Relaxed structures from a DFT study of Re at the coincidence interface of Cu(111) with bcc Ta(110)

They can include metastable forms and reference structures, such as a clean host or a free molecule. Learned potentials proposed many of the starting structures, and made any amorphous part.

A periodic cell (Cu97ReTa40), relaxed in r2SCAN with the first 24 atoms held:
138
Lattice="7.5846 4.379 0 -2.5282 8.7579 0 0.9129 1.7468 23.9855" pbc="T T T"
Ta 0.338 3.872 20.048
Ta 3.619 4.77 20.002
Ta 6.896 5.652 20.015
Ta 4.634 7.392 20.05
Ta -0.975 8.268 20.037
Ta 0.043 10.903 19.997
Ta 3.338 11.817 20.033
Ta 1.357 6.507 20.109
Ta 2.33 9.189 20.098
Ta 5.619 10.016 20.083
Cu 1.108 2.26 22.237
Cu 2.27 4.449 22.222
Cu 5.094 4.63 22.236
Cu 1.385 11.192 22.22
Cu 3.554 6.615 22.31
Cu 6.22 6.824 22.319
Cu 0.084 9.008 22.298
Cu 5.026 13.202 22.303
Cu 4.904 8.844 22.408
Cu 3.815 10.988 22.425
Cu 6.289 11.154 22.401
Cu 7.389 9.021 22.455
Cu 1.112 6.769 22.619
Cu 2.482 8.844 22.604
Cu 2.81 2.076 0.337
Cu 0.253 2.028 0.411
Cu 4.066 4.234 0.402
Cu 6.591 4.224 0.391
Cu -0.969 8.656 0.377
Cu 2.809 10.8 0.415
Cu 1.524 4.194 0.498
Cu 5.313 6.407 0.504
Cu 1.535 8.636 0.505
Cu 4.078 8.586 0.512
Cu 5.353 10.826 0.454
Cu -1.026 4.226 0.591
Cu 0.25 6.448 0.599
Cu 2.807 6.366 0.553
Cu 1.56 1.319 2.465
Cu 2.819 3.493 2.496
Cu 5.347 3.496 2.48
Cu 6.609 5.676 2.503
Cu 1.54 10.077 2.504
Cu 4.058 10.059 2.522
Cu 5.345 12.264 2.49
Cu 0.271 3.476 2.554
Cu -1.021 5.68 2.598
Cu 1.52 5.661 2.584
Cu 4.068 5.662 2.558
Cu 0.259 7.888 2.567
Cu 2.781 7.857 2.562
Cu 5.302 7.851 2.593
Cu 0.297 0.567 4.55
Cu 1.554 2.753 4.564
Cu 4.081 2.756 4.554
Cu 0.247 4.929 4.631
Cu 2.793 4.936 4.602
Cu 5.347 4.94 4.567
Cu -1.006 7.125 4.631
Cu 1.514 7.111 4.634
Cu 4.034 7.115 4.638
Cu 6.585 7.123 4.597
Cu 0.277 9.322 4.586
Cu 2.789 9.302 4.595
Cu 5.296 9.305 4.641
Cu 4.076 11.502 4.562
Cu 0.284 2.02 6.606
Cu 2.813 2.008 6.616
Cu 1.521 4.203 6.649
Cu 4.074 4.208 6.605
Cu 6.618 4.192 6.595
Cu 5.32 6.393 6.646
Cu 2.811 10.737 6.614
Cu 0.254 6.367 6.72
Cu 2.77 6.373 6.721
Cu 1.527 8.541 6.676
Cu -0.989 8.569 6.665
Cu 4.031 8.552 6.731
Cu 6.567 8.569 6.689
Cu 5.311 10.745 6.704
Cu 2.798 3.494 8.624
Cu 6.614 5.642 8.617
Cu 2.818 12.177 8.583
Cu 0.268 3.457 8.709
Cu 4.085 5.67 8.704
Cu -1.008 10.049 8.665
Cu 1.536 9.976 8.652
Cu 5.302 12.195 8.73
Cu -0.992 5.635 8.792
Cu 1.536 5.618 8.845
Cu 0.265 7.809 8.776
Cu 5.337 7.842 8.78
Cu 4.038 9.986 8.809
Cu 2.776 7.794 8.877
Cu 1.507 11.48 10.539
Cu 5.406 4.806 10.583
Cu 0.173 9.379 10.711
Cu 1.624 2.801 10.755
Cu 6.67 6.96 10.763
Cu -1.107 7.161 10.842
Cu 5.309 13.644 10.772
Cu 0.242 4.76 10.904
Cu 3.01 4.969 10.871
Cu 4.227 7.166 10.941
Cu 5.376 9.345 10.906
Cu 3.939 11.409 10.889
Cu 2.658 9.268 10.951
Re 1.425 7.009 11.172
Ta 1.767 11.429 13.049
Ta 0.904 1.77 13.083
Ta 1.913 4.379 13.135
Ta 5.293 5.289 13.081
Ta 6.253 7.915 13.139
Ta 0.74 8.773 13.138
Ta 5.008 12.279 13.143
Ta -0.281 6.157 13.184
Ta 2.963 6.997 13.226
Ta 4.001 9.66 13.178
Ta 0.32 3.92 15.441
Ta 3.613 4.786 15.409
Ta 6.889 5.693 15.406
Ta -0.944 8.314 15.444
Ta 0.076 10.925 15.354
Ta 3.362 11.824 15.411
Ta 1.33 6.553 15.515
Ta 4.611 7.437 15.458
Ta 2.358 9.199 15.478
Ta 5.64 10.068 15.459
Ta 0.958 1.719 17.709
Ta 1.967 4.351 17.74
Ta 5.244 5.225 17.721
Ta 1.706 11.355 17.713
Ta 5.002 12.236 17.748
Ta -0.309 6.09 17.8
Ta 2.972 6.983 17.785
Ta 6.258 7.846 17.759
Ta 0.705 8.724 17.775
Ta 3.984 9.615 17.787

A periodic cell (Cu97ReTa40), relaxed in r2SCAN with the first 24 atoms held:
138
Lattice="7.5846 4.379 0 -2.5282 8.7579 0 0.9129 1.7468 23.9855" pbc="T T T"
Ta 0.338 3.872 20.048
Ta 3.619 4.77 20.002
Ta 6.896 5.652 20.015
Ta 4.634 7.392 20.05
Ta -0.975 8.268 20.037
Ta 0.043 10.903 19.997
Ta 3.338 11.817 20.033
Ta 1.357 6.507 20.109
Ta 2.33 9.189 20.098
Ta 5.619 10.016 20.083
Cu 1.108 2.26 22.237
Cu 2.27 4.449 22.222
Cu 5.094 4.63 22.236
Cu 1.385 11.192 22.22
Cu 3.554 6.615 22.31
Cu 6.22 6.824 22.319
Cu 0.084 9.008 22.298
Cu 5.026 13.202 22.303
Cu 4.904 8.844 22.408
Cu 3.815 10.988 22.425
Cu 6.289 11.154 22.401
Cu 7.389 9.021 22.455
Cu 1.112 6.769 22.619
Cu 2.482 8.844 22.604
Cu 2.793 2.09 0.339
Cu 0.237 2.045 0.413
Cu 6.574 4.239 0.393
Cu 4.05 4.25 0.401
Cu -0.988 8.674 0.376
Cu 2.79 10.816 0.416
Cu 1.51 4.211 0.501
Cu 5.297 6.423 0.505
Cu 4.061 8.604 0.515
Cu 1.517 8.652 0.502
Cu 5.335 10.843 0.456
Cu -1.044 4.246 0.587
Cu 2.792 6.386 0.556
Cu 0.231 6.465 0.595
Cu 1.526 1.347 2.472
Cu 0.242 3.507 2.549
Cu 2.79 3.52 2.499
Cu 5.313 3.525 2.484
Cu 6.579 5.705 2.507
Cu 1.506 10.104 2.508
Cu 4.024 10.09 2.524
Cu 5.308 12.293 2.494
Cu -1.056 5.712 2.595
Cu 1.489 5.695 2.582
Cu 4.039 5.695 2.555
Cu 0.223 7.921 2.564
Cu 2.749 7.891 2.563
Cu 5.275 7.883 2.59
Cu 0.247 0.604 4.561
Cu 1.507 2.796 4.565
Cu 4.033 2.792 4.564
Cu 0.201 4.976 4.617
Cu 2.753 4.978 4.592
Cu 5.299 4.982 4.568
Cu -1.06 7.169 4.629
Cu 1.463 7.163 4.629
Cu 3.992 7.165 4.625
Cu 6.548 7.168 4.594
Cu 2.74 9.346 4.606
Cu 0.226 9.364 4.599
Cu 5.246 9.352 4.641
Cu 4.022 11.543 4.572
Cu 0.227 2.068 6.61
Cu 2.748 2.06 6.637
Cu 6.55 4.237 6.608
Cu 1.462 4.263 6.627
Cu 4.014 4.254 6.605
Cu 5.266 6.452 6.627
Cu 2.74 10.786 6.641
Cu 0.184 6.432 6.703
Cu 2.71 6.438 6.681
Cu -1.058 8.62 6.684
Cu 1.463 8.606 6.699
Cu 3.97 8.611 6.734
Cu 6.508 8.634 6.673
Cu 5.238 10.801 6.716
Cu 2.709 3.568 8.63
Cu 3.996 5.742 8.648
Cu 6.533 5.696 8.608
Cu 2.732 12.228 8.61
Cu 1.434 1.344 8.697
Cu 0.199 3.532 8.672
Cu 1.448 10.044 8.719
Cu -1.071 5.718 8.791
Cu 1.445 5.708 8.771
Cu 0.189 7.886 8.787
Cu 5.275 7.915 8.753
Cu 5.222 12.255 8.765
Cu 2.716 7.863 8.876
Cu 3.952 10.045 8.855
Cu 5.246 4.92 10.545
Cu 3.892 2.843 10.597
Cu 1.491 2.865 10.746
Cu 6.604 7.054 10.699
Cu 2.847 5.09 10.797
Cu 0.019 9.442 10.787
Cu 5.151 13.699 10.825
Cu 0.203 4.877 10.859
Cu -1.11 7.239 10.87
Cu 4.184 7.225 10.901
Cu 5.334 9.433 10.925
Cu 3.849 11.53 10.929
Cu 1.364 7.04 10.966
Re 2.551 9.307 11.168
Ta 5.35 5.274 13.046
Ta 0.964 1.721 13.111
Ta 1.918 4.332 13.104
Ta 6.308 7.881 13.121
Ta 1.794 11.365 13.084
Ta -0.285 6.101 13.167
Ta 2.981 6.941 13.173
Ta 0.8 8.718 13.169
Ta 4.016 9.587 13.225
Ta 5.061 12.249 13.161
Ta 0.334 3.906 15.432
Ta 3.634 4.77 15.356
Ta 6.926 5.665 15.401
Ta -0.897 8.285 15.435
Ta 0.092 10.915 15.399
Ta 3.38 11.801 15.438
Ta 1.355 6.513 15.477
Ta 4.644 7.386 15.452
Ta 2.367 9.154 15.513
Ta 5.64 10.037 15.471
Ta 0.97 1.712 17.718
Ta 1.975 4.34 17.722
Ta 5.256 5.216 17.71
Ta 1.714 11.346 17.729
Ta 5.012 12.224 17.75
Ta -0.298 6.077 17.796
Ta 2.981 6.971 17.786
Ta 6.266 7.835 17.755
Ta 0.712 8.71 17.777
Ta 3.992 9.6 17.794

A periodic cell (Cu97ReTa40), relaxed in r2SCAN with the first 24 atoms held:
138
Lattice="7.5846 4.379 0 -2.5282 8.7579 0 0.9129 1.7468 23.9855" pbc="T T T"
Ta 0.338 3.872 20.048
Ta 3.619 4.77 20.002
Ta 6.896 5.652 20.015
Ta 4.634 7.392 20.05
Ta -0.975 8.268 20.037
Ta 0.043 10.903 19.997
Ta 3.338 11.817 20.033
Ta 1.357 6.507 20.109
Ta 2.33 9.189 20.098
Ta 5.619 10.016 20.083
Cu 1.108 2.26 22.237
Cu 2.27 4.449 22.222
Cu 5.094 4.63 22.236
Cu 1.385 11.192 22.22
Cu 3.554 6.615 22.31
Cu 6.22 6.824 22.319
Cu 0.084 9.008 22.298
Cu 5.026 13.202 22.303
Cu 4.904 8.844 22.408
Cu 3.815 10.988 22.425
Cu 6.289 11.154 22.401
Cu 7.389 9.021 22.455
Cu 1.112 6.769 22.619
Cu 2.482 8.844 22.604
Cu 2.823 2.118 0.334
Cu 0.266 2.074 0.413
Cu 4.08 4.276 0.4
Cu 6.605 4.266 0.393
Cu -0.955 8.7 0.369
Cu 2.821 10.842 0.415
Cu 1.538 4.241 0.502
Cu 5.326 6.447 0.505
Cu 4.091 8.63 0.513
Cu 1.548 8.677 0.503
Cu 5.367 10.869 0.451
Cu -1.014 4.269 0.594
Cu 2.82 6.415 0.559
Cu 0.26 6.488 0.599
Cu 1.585 1.395 2.462
Cu 2.847 3.571 2.493
Cu 5.371 3.573 2.483
Cu 6.635 5.755 2.506
Cu 4.082 10.137 2.523
Cu 1.563 10.154 2.507
Cu 5.367 12.342 2.487
Cu 0.298 3.555 2.556
Cu 1.544 5.743 2.587
Cu 4.094 5.742 2.557
Cu -1 5.758 2.599
Cu 2.804 7.94 2.566
Cu 5.328 7.93 2.592
Cu 0.279 7.966 2.566
Cu 0.331 0.678 4.552
Cu 1.596 2.865 4.559
Cu 4.116 2.867 4.561
Cu 0.281 5.045 4.628
Cu 2.835 5.05 4.593
Cu 5.383 5.052 4.568
Cu -0.977 7.238 4.632
Cu 1.544 7.233 4.634
Cu 4.074 7.234 4.627
Cu 6.626 7.24 4.598
Cu 0.31 9.435 4.594
Cu 2.823 9.42 4.608
Cu 5.332 9.418 4.645
Cu 4.109 11.612 4.568
Cu 0.343 2.166 6.596
Cu 2.859 2.153 6.636
Cu 6.663 4.329 6.6
Cu 1.576 4.355 6.625
Cu 4.12 4.351 6.61
Cu 5.369 6.543 6.636
Cu 2.852 10.889 6.637
Cu 0.291 6.525 6.715
Cu 2.822 6.533 6.681
Cu -0.95 8.712 6.676
Cu 1.571 8.707 6.698
Cu 4.083 8.703 6.73
Cu 6.615 8.723 6.695
Cu 5.354 10.887 6.718
Cu 5.396 3.61 8.61
Cu 2.839 3.671 8.639
Cu 6.688 5.823 8.582
Cu 1.574 1.447 8.692
Cu 0.349 3.65 8.67
Cu 4.114 5.856 8.673
Cu 1.589 10.193 8.717
Cu -0.931 5.824 8.832
Cu 1.598 5.827 8.756
Cu 0.319 8.022 8.784
Cu 2.845 7.987 8.838
Cu 5.39 8.028 8.793
Cu 4.098 10.156 8.832
Cu 5.36 12.345 8.759
Cu 5.45 5.122 10.536
Cu 4.068 3.041 10.62
Cu 6.774 7.211 10.685
Cu 1.637 2.95 10.758
Cu 0.438 5.032 10.835
Cu 0.267 9.623 10.799
Cu 5.322 13.8 10.771
Cu 2.984 5.196 10.857
Cu 1.536 7.23 10.905
Cu 4.268 7.32 10.95
Cu -0.908 7.441 10.914
Cu 2.694 9.414 10.946
Cu 3.91 11.633 10.881
Re 5.468 9.594 11.161
Ta 5.19 5.106 13.046
Ta 1.004 1.652 13.088
Ta 1.954 4.273 13.129
Ta 6.223 7.773 13.121
Ta 1.674 11.246 13.101
Ta 5.04 12.165 13.139
Ta -0.355 6.015 13.179
Ta 2.944 6.878 13.17
Ta 0.699 8.631 13.156
Ta 3.991 9.533 13.23
Ta 0.316 3.851 15.435
Ta 3.596 4.718 15.4
Ta 6.88 5.62 15.355
Ta 0.068 10.853 15.409
Ta 3.35 11.756 15.424
Ta 1.313 6.475 15.458
Ta 4.604 7.34 15.463
Ta -0.952 8.245 15.45
Ta 2.349 9.107 15.47
Ta 5.63 9.987 15.512
Ta 0.951 1.691 17.709
Ta 1.959 4.319 17.732
Ta 5.239 5.196 17.709
Ta 1.702 11.324 17.725
Ta -0.312 6.062 17.798
Ta 2.964 6.951 17.774
Ta 6.254 7.816 17.762
Ta 0.697 8.693 17.774
Ta 3.979 9.582 17.794
Ta 4.995 12.204 17.757

A periodic cell (Cu97ReTa40), relaxed in r2SCAN with the first 24 atoms held:
138
Lattice="7.5846 4.379 0 -2.5282 8.7579 0 0.9129 1.7468 23.9855" pbc="T T T"
Ta 0.338 3.872 20.048
Ta 3.619 4.77 20.002
Ta 6.896 5.652 20.015
Ta 4.634 7.392 20.05
Ta -0.975 8.268 20.037
Ta 0.043 10.903 19.997
Ta 3.338 11.817 20.033
Ta 1.357 6.507 20.109
Ta 2.33 9.189 20.098
Ta 5.619 10.016 20.083
Cu 1.108 2.26 22.237
Cu 2.27 4.449 22.222
Cu 5.094 4.63 22.236
Cu 1.385 11.192 22.22
Cu 3.554 6.615 22.31
Cu 6.22 6.824 22.319
Cu 0.084 9.008 22.298
Cu 5.026 13.202 22.303
Cu 4.904 8.844 22.408
Cu 3.815 10.988 22.425
Cu 6.289 11.154 22.401
Cu 7.389 9.021 22.455
Cu 1.112 6.769 22.619
Cu 2.482 8.844 22.604
Cu 2.84 2.104 0.333
Cu 0.279 2.059 0.411
Cu 4.093 4.262 0.401
Cu 6.62 4.252 0.392
Cu -0.939 8.686 0.369
Cu 2.838 10.828 0.415
Cu 5.384 10.853 0.449
Cu 1.552 4.225 0.501
Cu 5.341 6.432 0.508
Cu 4.107 8.615 0.513
Cu 1.565 8.662 0.505
Cu -1 4.254 0.597
Cu 2.834 6.397 0.555
Cu 0.277 6.473 0.604
Cu 1.614 1.371 2.456
Cu 2.874 3.543 2.495
Cu 5.4 3.548 2.479
Cu 6.663 5.727 2.508
Cu 1.595 10.126 2.505
Cu 4.113 10.111 2.521
Cu 5.4 12.314 2.481
Cu 0.322 3.527 2.558
Cu -0.97 5.729 2.606
Cu 1.572 5.714 2.589
Cu 4.12 5.714 2.558
Cu 0.312 7.941 2.568
Cu 2.834 7.908 2.567
Cu 5.355 7.902 2.597
Cu 0.379 0.64 4.542
Cu 1.633 2.829 4.559
Cu 4.162 2.829 4.556
Cu 0.324 5.002 4.637
Cu 2.873 5.009 4.6
Cu 5.421 5.016 4.569
Cu -0.929 7.199 4.631
Cu 1.589 7.189 4.638
Cu 4.114 7.188 4.64
Cu 6.661 7.198 4.605
Cu 0.354 9.401 4.586
Cu 2.87 9.377 4.6
Cu 4.154 11.579 4.56
Cu 5.373 9.377 4.65
Cu 0.393 2.115 6.597
Cu 2.913 2.11 6.623
Cu 1.629 4.301 6.644
Cu 4.173 4.303 6.612
Cu 6.722 4.293 6.586
Cu 2.914 10.835 6.622
Cu 0.351 6.47 6.721
Cu 2.876 6.47 6.708
Cu 5.419 6.487 6.66
Cu 1.628 8.65 6.678
Cu 4.139 8.642 6.737
Cu -0.889 8.666 6.667
Cu 6.668 8.665 6.705
Cu 5.411 10.839 6.704
Cu 2.916 3.611 8.65
Cu 6.756 5.771 8.606
Cu 2.955 12.313 8.58
Cu 1.643 1.401 8.674
Cu 0.415 3.581 8.695
Cu 4.187 5.786 8.731
Cu 1.654 10.119 8.671
Cu 5.427 12.296 8.728
Cu 1.655 5.746 8.797
Cu -0.873 5.765 8.809
Cu 0.385 7.949 8.773
Cu 2.909 7.909 8.845
Cu 5.47 7.949 8.823
Cu 4.163 10.08 8.808
Cu 5.566 5.006 10.573
Cu 1.687 11.682 10.564
Cu 0.316 9.541 10.743
Cu 1.769 2.902 10.794
Cu 6.898 7.13 10.757
Cu 4.069 11.523 10.837
Cu 5.438 13.731 10.756
Cu 0.432 4.953 10.86
Cu 3.071 5.069 10.909
Cu 1.575 7.141 10.932
Cu -0.875 7.327 10.886
Cu 2.713 9.378 10.907
Cu 5.548 9.549 10.968
Re 4.331 7.318 11.147
Ta 0.946 1.698 13.106
Ta 1.893 4.297 13.141
Ta 5.183 5.174 13.071
Ta 6.152 7.829 13.147
Ta 0.668 8.669 13.139
Ta 1.621 11.272 13.06
Ta 5.052 12.224 13.126
Ta -0.341 6.073 13.175
Ta 2.949 6.941 13.226
Ta 3.97 9.596 13.167
Ta 0.269 3.882 15.422
Ta 3.588 4.739 15.422
Ta 6.87 5.629 15.397
Ta -0.956 8.261 15.443
Ta 0.033 10.882 15.399
Ta 3.331 11.772 15.375
Ta 1.32 6.508 15.476
Ta 4.599 7.388 15.498
Ta 2.321 9.156 15.465
Ta 5.601 10.029 15.475
Ta 0.94 1.7 17.716
Ta 1.952 4.333 17.733
Ta 5.236 5.204 17.724
Ta 1.691 11.336 17.716
Ta 4.989 12.215 17.74
Ta -0.322 6.075 17.797
Ta 2.959 6.966 17.783
Ta 6.247 7.83 17.76
Ta 0.69 8.706 17.768
Ta 3.969 9.596 17.797

A periodic cell (Cu97ReTa40), relaxed in r2SCAN with the first 24 atoms held:
138
Lattice="7.5846 4.379 0 -2.5282 8.7579 0 0.9129 1.7468 23.9855" pbc="T T T"
Ta 0.338 3.872 20.048
Ta 3.619 4.77 20.002
Ta 6.896 5.652 20.015
Ta 4.634 7.392 20.05
Ta -0.975 8.268 20.037
Ta 0.043 10.903 19.997
Ta 3.338 11.817 20.033
Ta 1.357 6.507 20.109
Ta 2.33 9.189 20.098
Ta 5.619 10.016 20.083
Cu 1.108 2.26 22.237
Cu 2.27 4.449 22.222
Cu 5.094 4.63 22.236
Cu 1.385 11.192 22.22
Cu 3.554 6.615 22.31
Cu 6.22 6.824 22.319
Cu 0.084 9.008 22.298
Cu 5.026 13.202 22.303
Cu 4.904 8.844 22.408
Cu 3.815 10.988 22.425
Cu 6.289 11.154 22.401
Cu 7.389 9.021 22.455
Cu 1.112 6.769 22.619
Cu 2.482 8.844 22.604
Cu 2.826 2.066 0.337
Cu 0.267 2.019 0.411
Cu 4.081 4.225 0.402
Cu 6.607 4.214 0.391
Cu -0.952 8.649 0.375
Cu 2.825 10.792 0.415
Cu 1.538 4.183 0.497
Cu 2.822 6.356 0.549
Cu 5.329 6.395 0.507
Cu 1.553 8.627 0.506
Cu 4.095 8.576 0.51
Cu 5.371 10.816 0.453
Cu -1.01 4.217 0.593
Cu 0.266 6.436 0.603
Cu 1.588 1.304 2.463
Cu 2.847 3.473 2.497
Cu 5.376 3.48 2.478
Cu 6.637 5.658 2.508
Cu 4.091 10.042 2.519
Cu 1.572 10.061 2.503
Cu 5.376 12.248 2.483
Cu 0.298 3.457 2.555
Cu 1.549 5.64 2.584
Cu 4.092 5.644 2.559
Cu -0.991 5.66 2.602
Cu 2.811 7.838 2.562
Cu 5.332 7.832 2.594
Cu 0.29 7.872 2.565
Cu 0.341 0.543 4.547
Cu 1.591 2.731 4.568
Cu 4.126 2.732 4.553
Cu 0.29 4.898 4.636
Cu 2.831 4.906 4.61
Cu 5.383 4.916 4.567
Cu -0.961 7.099 4.622
Cu 1.557 7.082 4.628
Cu 4.078 7.087 4.637
Cu 6.626 7.097 4.607
Cu 0.322 9.301 4.579
Cu 2.837 9.278 4.588
Cu 5.343 9.277 4.647
Cu 4.122 11.483 4.554
Cu 0.335 1.987 6.617
Cu 4.126 4.177 6.614
Cu -0.933 8.538 6.648
Cu 0.339 10.744 6.61
Cu 2.871 10.711 6.602
Cu 4.143 12.926 6.589
Cu 1.571 4.168 6.675
Cu 0.307 6.328 6.708
Cu 2.827 6.337 6.72
Cu 5.371 6.356 6.659
Cu 1.589 8.511 6.654
Cu 4.095 8.517 6.724
Cu 6.629 8.531 6.711
Cu 5.37 10.713 6.694
Cu 2.872 3.462 8.648
Cu 6.675 5.603 8.638
Cu 1.607 9.942 8.626
Cu -0.935 10.009 8.647
Cu 2.89 12.149 8.58
Cu 4.145 5.628 8.737
Cu 0.329 7.771 8.72
Cu 5.372 12.16 8.711
Cu 0.35 3.406 8.767
Cu -0.924 5.593 8.805
Cu 1.591 5.59 8.846
Cu 2.855 7.761 8.846
Cu 5.41 7.793 8.787
Cu 4.104 9.946 8.779
Cu 1.62 11.416 10.535
Cu 5.487 4.74 10.628
Cu 0.282 9.297 10.647
Cu 1.767 2.703 10.794
Cu 6.724 6.891 10.803
Cu -0.991 7.137 10.821
Cu 4.032 11.348 10.845
Cu 5.418 13.608 10.754
Cu 3.058 4.948 10.909
Cu 1.499 7.029 10.936
Cu 4.285 7.112 10.943
Cu 2.718 9.18 10.947
Cu 5.374 9.306 10.89
Re 0.33 4.745 11.125
Ta 0.883 1.795 13.093
Ta 5.218 5.317 13.092
Ta 0.712 8.81 13.105
Ta 1.763 11.407 13.068
Ta 4.955 12.317 13.108
Ta 1.918 4.391 13.191
Ta -0.318 6.184 13.179
Ta 2.925 7.038 13.175
Ta 6.24 7.961 13.165
Ta 3.981 9.665 13.183
Ta 3.596 4.819 15.421
Ta 6.877 5.697 15.403
Ta -0.955 8.318 15.399
Ta 0.056 10.938 15.387
Ta 3.336 11.839 15.413
Ta 0.298 3.946 15.48
Ta 1.336 6.584 15.493
Ta 4.598 7.454 15.451
Ta 2.33 9.211 15.452
Ta 5.603 10.083 15.481
Ta 0.949 1.725 17.72
Ta 1.962 4.357 17.741
Ta 5.239 5.231 17.719
Ta 1.696 11.36 17.722
Ta 4.994 12.239 17.735
Ta -0.313 6.1 17.802
Ta 2.964 6.994 17.78
Ta 6.249 7.852 17.767
Ta 0.694 8.731 17.758
Ta 3.972 9.622 17.79

A periodic cell (Cu97ReTa40), relaxed in r2SCAN with the first 24 atoms held:
138
Lattice="7.5846 4.379 0 -2.5282 8.7579 0 0.9129 1.7468 23.9855" pbc="T T T"
Ta 0.338 3.872 20.048
Ta 3.619 4.77 20.002
Ta 6.896 5.652 20.015
Ta 4.634 7.392 20.05
Ta -0.975 8.268 20.037
Ta 0.043 10.903 19.997
Ta 3.338 11.817 20.033
Ta 1.357 6.507 20.109
Ta 2.33 9.189 20.098
Ta 5.619 10.016 20.083
Cu 1.108 2.26 22.237
Cu 2.27 4.449 22.222
Cu 5.094 4.63 22.236
Cu 1.385 11.192 22.22
Cu 3.554 6.615 22.31
Cu 6.22 6.824 22.319
Cu 0.084 9.008 22.298
Cu 5.026 13.202 22.303
Cu 4.904 8.844 22.408
Cu 3.815 10.988 22.425
Cu 6.289 11.154 22.401
Cu 7.389 9.021 22.455
Cu 1.112 6.769 22.619
Cu 2.482 8.844 22.604
Cu 2.806 2.113 0.334
Cu 0.25 2.069 0.415
Cu 4.063 4.272 0.401
Cu 6.587 4.262 0.394
Cu -0.973 8.697 0.374
Cu 2.804 10.838 0.414
Cu 1.523 4.237 0.503
Cu 5.311 6.444 0.504
Cu 4.074 8.627 0.514
Cu 1.53 8.673 0.5
Cu 5.349 10.865 0.453
Cu -1.032 4.265 0.588
Cu 2.805 6.41 0.556
Cu 0.244 6.486 0.596
Cu 1.55 1.389 2.468
Cu 2.816 3.561 2.497
Cu 5.338 3.565 2.485
Cu 6.604 5.746 2.507
Cu 1.529 10.145 2.505
Cu 4.048 10.132 2.523
Cu 5.334 12.334 2.49
Cu 0.267 3.551 2.552
Cu 1.515 5.738 2.584
Cu 4.064 5.735 2.554
Cu -1.031 5.752 2.594
Cu 2.771 7.933 2.562
Cu 5.298 7.925 2.588
Cu 0.246 7.962 2.563
Cu 0.285 0.663 4.557
Cu 1.545 2.856 4.565
Cu 4.069 2.851 4.566
Cu 0.24 5.039 4.621
Cu 2.791 5.038 4.59
Cu 5.335 5.041 4.566
Cu -1.024 7.228 4.632
Cu 1.495 7.225 4.63
Cu 4.027 7.225 4.619
Cu 6.583 7.229 4.59
Cu 0.259 9.425 4.599
Cu 2.773 9.408 4.604
Cu 5.284 9.413 4.637
Cu 4.06 11.603 4.571
Cu 0.279 2.143 6.602
Cu 2.793 2.137 6.643
Cu 1.516 4.343 6.626
Cu 4.059 4.331 6.61
Cu 6.597 4.313 6.604
Cu 5.307 6.528 6.618
Cu 2.789 10.87 6.643
Cu 0.229 6.515 6.717
Cu 2.754 6.52 6.669
Cu -1.012 8.694 6.69
Cu 1.505 8.691 6.7
Cu 4.018 8.696 6.715
Cu 6.557 8.713 6.669
Cu 5.29 10.881 6.721
Cu 5.319 3.58 8.62
Cu 2.762 3.654 8.645
Cu 4.035 5.839 8.649
Cu 6.594 5.799 8.583
Cu 1.496 1.427 8.706
Cu 0.267 3.63 8.652
Cu 5.313 8.005 8.731
Cu 1.511 10.173 8.723
Cu -1.015 5.817 8.813
Cu 1.516 5.809 8.763
Cu 0.249 7.995 8.813
Cu 2.776 7.976 8.829
Cu 4.021 10.146 8.836
Cu 5.28 12.346 8.785
Cu 5.325 5.079 10.531
Cu 3.971 3.002 10.639
Cu 6.646 7.201 10.643
Cu 1.53 2.936 10.752
Cu 0.303 4.984 10.832
Cu 7.701 5.075 10.815
Cu 2.905 5.189 10.822
Cu 0.179 9.607 10.812
Cu 1.51 7.196 10.918
Cu 4.195 7.34 10.925
Cu 5.393 9.475 10.913
Cu 3.852 11.576 10.926
Cu 2.617 9.396 10.959
Re -1.039 7.373 11.106
Ta 1.007 1.641 13.097
Ta 1.998 4.256 13.1
Ta 5.22 5.176 13.063
Ta 6.274 7.781 13.101
Ta 1.752 11.257 13.105
Ta -0.288 6.036 13.181
Ta 2.976 6.9 13.184
Ta 0.729 8.621 13.176
Ta 4.026 9.524 13.174
Ta 5.025 12.169 13.196
Ta 0.331 3.87 15.402
Ta 3.628 4.726 15.4
Ta 6.906 5.628 15.392
Ta 4.635 7.354 15.44
Ta 0.082 10.87 15.401
Ta 3.367 11.743 15.436
Ta 1.359 6.484 15.488
Ta -0.919 8.24 15.484
Ta 2.364 9.11 15.465
Ta 5.627 9.981 15.489
Ta 0.961 1.694 17.721
Ta 1.969 4.326 17.721
Ta 5.253 5.199 17.717
Ta 6.264 7.82 17.748
Ta 1.708 11.328 17.724
Ta -0.305 6.063 17.802
Ta 2.98 6.953 17.78
Ta 0.711 8.696 17.782
Ta 3.988 9.581 17.788
Ta 5.002 12.207 17.756
